First-principles data

Formula, Symmetry, System, Functional, Remark, Result
NaFeBr4, No. 123, -, r²SCAN, doubtful, hole mass (harmonic mean over directions) 1.009 m_e
SrCa2F6, No. 139, "(001) biaxial strain, ε = +1%", r2SCAN+D3(BJ), -, "hole mass (harmonic mean over directions) 2.094 m_e; energy relative to the unstrained cell 1.500 meV/atom; mean in-plane stress, positive in tension 1.679 GPa"